Calculated properties

| crystal | symmetry | case | theory | remark | result |
|---|---|---|---|---|---|
| barium tungstate | C2/c, No. 15 | zinc on the tungsten site (Zn_W), 1/4 substitution | DFT (PBEsol) | - | substitution energy E_sub 12.23 eV |
| CrMn2Co | Fm-3m, No. 225 | iron on the cobalt site (Fe_Co), 1/8 substitution | DFT (r2SCAN) | doubtful | density of states N(E) averaged over approximately EF ± 0.4 eV 0.324 states/eV per atom; spin polarization near the Fermi level 81.02 %; net μ_spin per cell 39 μB; largest local spin magnetic moment μ_spin 3.377 μB |
| CaYAu2Ga4 | Amm2, No. 38 | - | BEEF-vdW | - | density of states N(E) averaged over approximately EF ± 0.4 eV 0.303 states/eV per atom |
| Ta2NiSi2 | C2/m | - | TASK | - | density of states N(E) averaged over approximately EF ± 0.2 eV 0.138 states/eV per atom |
| (010)-oriented Zr2IrP surface | P2_1/m, No. 11 | slab thickness = 5.7 Å | hybrid DFT (HSE06) | doubtful: it includes the strain energy of another functional's geometry | surface formation energy 2.03 J/m^2 |
| (10-10)-oriented Zr6PdTe2 surface | P-62m, No. 189 | slab thickness = 20.0 Å | DFT (PBEsol) | - | density of states N(E) averaged over approximately EF ± 0.2 eV 0.935 states/eV per atom |
| Hf2RhZn | - | film with its surfaces parallel to the (110) planes, approximately 9 Å thick, with Au on the outermost Rh sites | hybrid DFT (HSE06) | - | density of states N(E) averaged over approximately EF ± 0.2 eV 0.756 states/eV per atom |
| HfIr5Al4 | P4/mmm, No. 123 | - | PET-OMat-S (machine-learned potential) | - | E_form -0.97 eV atom⁻¹ |
| U2Co2In | P4/mbm, No. 127 | - | DFT (PBEsol) | - | atomic volume 17.3 Å³ per atom |
| W2NiIr3Co2 | Pm | - | hybrid DFT (HSE06) | doubtful: the cells may be in different spin or electronic states, so their differences needn't come from the stated change | E_form 0.01 eV atom⁻¹ |
| (110)-oriented Ir4Al surface | I4/m, No. 87 | slab thickness = 8.5 Å | DFT (r2SCAN) | - | mean NN distance 2.519 Å; z_max − z_min of the slab's atomic positions 7.148 Å; smallest interatomic separation 2.495 Å |
| (100)-oriented Ir8Co surface | I4/mmm, No. 139 | slab thickness = 4.0 Å | LDA+SOC | - | density of states N(E) averaged over approximately EF ± 0.2 eV 1.392 states/eV per atom; largest local spin magnetic moment μ_spin 1.339 μB; maximum absolute m_orb over all atomic sites 0.048 μB |